| Compound | Symmetry | Theory | Remark | Calculated gap between occupied and unoccupied bands at the sampled k-points (may overestimate the band gap, reported as 0 below 0.1 eV) [eV] |
|---|---|---|---|---|
| praseodymium orthoferrite (PrFeO3) | - | r²SCAN | 4f levels left out | 1.78 |
| TmNi10Ge2 | P4/nmm, tetragonal | PBE | 4f levels left out | 0.00 |
| Er4FeAl6Si6 | Im-3m, cubic | PBE | 4f levels left out | 0.00 |
| CuCoV2O7 | C2, monoclinic | PBE+U | - | 0.68 |
| Sr2ScCrO5 | Ima2, orthorhombic | PBE+U | - | 0.86 |
| Ba2Co3O5 | Immm | r²SCAN | - | 0.62 |
| MgFeV2O6 | P1 | r²SCAN | - | 0.00 |
| SrYNi2O5 | P4/mmm | PBE+U | - | 0.00 |